ordered Ga₀.₅Al₀.₅N [R-3m, #166], 3 GPa | hybrid DFT (HSE06) | calculated band-gap energy 3.5 eV
Ti₂CSi [Imm2, #44] | hybrid DFT (HSE06) (remark: doubtful: the cells may differ in a second way, such as a distortion that only some of them made, so their differences needn't come from the stated change) | density of states within about 0.2 eV of the Fermi energy 0.519 states/eV per atom | average electron speed at the Fermi level 2.916 10⁵ m/s
LuNbO₄ (lutetium niobium oxide) [F-43m, #216] | SevenNet-0 (machine-learned potential) | VRH shear modulus G 9.25 GPa | VRH-averaged elastic modulus E 26.49 GPa | stiffness matrix element C11 72.70 GPa | stiffness matrix element C12 60.49 GPa | stiffness matrix element C44 12.23 GPa | polycrystalline Poisson's ratio ν (Hill average) 0.432
Ag₂HgSiSeTe₃ [Cm, #8] | DFT-LDA | ΔE_f -0.1 eV per atom
Ca-Pt-Au compound Ca₂PtAu₃ [R-3m, #166] | DFT (r2SCAN) | calculated band-gap energy 0.0 eV
K₂PdH₆ (potassium palladium hydride) [Fm-3m, #225] | DFT (PBEsol) | VRH shear modulus G 9.13 GPa | VRH-averaged elastic modulus E 23.16 GPa | stiffness matrix element C11 28.56 GPa | stiffness matrix element C12 10.74 GPa | stiffness matrix element C44 9.27 GPa
ordered BiBr₂I₀.₅Cl₀.₅ [Cm, #8] | DFT-LDA | K_0 14 GPa
Ba₂Ga₂O₅ (barium gallium oxide) [C2/m, #12] | DFT (PBEsol) | total (electronic + ionic) dielectric constant 20
Ba2Zn2AsSbF2 [P4mm], -1.5% uniaxial strain along [100] | GAM (remark: without LO-TO splitting) | ω_max(Γ) 242 cm⁻¹
ordered CsYS₁.₅Te₀.₅ [P3m1, #156], -3% biaxial strain parallel to (0001) | DFT (PBEsol) (remark: doubtful) | ⟨ε_∞⟩ 6.380 | long-wavelength refractive index n_∞ averaged over polarisation directions 2.526
Ti-Ta-Al compound Ti₂TaAl₉ [Fmmm, #69] | PET-OMat-S (machine-learned potential) | average volume per atom 16 Å³/atom
SrLaSi₂ (strontium lanthanum silicide) [Cmcm, #63] | hybrid DFT (HSE06) | density of states within about 0.2 eV of the Fermi energy 0.477 states/eV per atom
Co-Ag-Al compound Co₃Ag₂Al [C2/m, #12] | DFT (r2SCAN) | density of states within about 0.2 eV of the Fermi energy 0.505 states/eV per atom | spin polarisation near the Fermi level -45.94 % | highest spin moment of any atom 1.953 μB
KCaIrH₆ (potassium calcium iridium hydride) [F-43m, #216] | DFT-LDA | VRH shear modulus G 22.77 GPa | VRH-averaged elastic modulus E 58.45 GPa | stiffness matrix element C11 79.41 GPa | stiffness matrix element C12 27.68 GPa | stiffness matrix element C44 20.92 GPa
LuHAt₂ [P6₃/mmc, #194] | r2SCAN+D3(BJ) | ΔE_f -1.3 eV per atom
Cu₂ScAlSe₄ (copper scandium aluminum selenide) [I-42m, #121], +1.5% biaxial strain parallel to (001) | BLYP | average volume per atom 25 Å³/atom
ordered Ga₀.₇₅Al₀.₂₅Sb [Amm2, #38] | r2SCAN+D3(BJ)-ATM | average volume per atom 29 Å³/atom
SrCaY2Au4Zn4 [C2/m], -2.4% biaxial strain in the (001) plane | DFT (r2SCAN) | a-axis length 16.57 angstrom | b lattice parameter 4.412 angstrom | c-axis lattice parameter 7.925 angstrom | density ρ 8.639 g/cc | average distance from each atom to its closest neighbor 2.767 angstrom | minimum first-shell coordination distance d_min of Zn 2.585 angstrom
La₂FeAlO₆ (lanthanum iron aluminum oxide) [I4/m, #87], +3% biaxial strain parallel to (001) | DFT (r2SCAN) (remark: not the ground state; doubtful: two programs disagree under PBEsol) | magnetic moment per atom 0.5 μB/atom
Al3As2Sb [P3m1] | hybrid DFT (HSE06) | calculated band-gap energy 1.1 eV
Ba-Pb compound BaPb₂ [P-3m1, #164] | SCAN | calculated band-gap energy 0.0 eV
Cd₂NH [R-3m, #166] | vdW-DF3-opt1 | average volume per atom 13 Å³/atom
Rb4AuICl2 [P2/m] | DFT (PBEsol) (remark: doubtful) | electron effective mass m* 0.71 m_e
NbMo₃S₂Se₆ [P3m1, #156] | rVV10 | stiffness matrix element C33 57.36 GPa | stiffness matrix element C44 11.59 GPa | polycrystalline Poisson's ratio ν (Hill average) 0.263